First-principles data

Compound & Symmetry & System & Theory & Result \\
\hline
AlB2-type NbB2 & P6/mmm & +1.6% biaxial strain in the (10-10) plane & DFT (PBEsol) & lowest q = 0 optical phonon frequency ν$_{opt}$ (minus sign if imaginary) 398.3 cm⁻¹ \\
ScInN2 & P-4m2 & - & DFT (PBEsol) & lowest q = 0 optical phonon frequency ν$_{opt}$ (minus sign if imaginary) 159.7 cm⁻¹; mean clamped-ion dielectric constant 6.874; directionally averaged long-wavelength refractive index 2.622 \\
AlGa$_2$N$_2$P & Cm, no. 8 & - & PET-OMAD-S (machine-learned potential) & lowest q = 0 optical phonon frequency ν$_{opt}$ (minus sign if imaginary) 135.5 cm⁻¹ \\
ordered Cd$_{0.25}$Zn$_{0.75}$O & P3m1, no. 156 & - & DFT (PBEsol) & lowest q = 0 optical phonon frequency ν$_{opt}$ (minus sign if imaginary) 41.63 cm⁻¹; average lattice thermal conductivity at 300 K 11.51 W/(m·K); κ$_L$ perpendicular to c at 300 K 14.10 W/(m·K); κ$_L$,c(300 K) 6.336 W/(m·K); average κ$_L$ at 300 K (isotopically pure) 12.21 W/(m·K) \\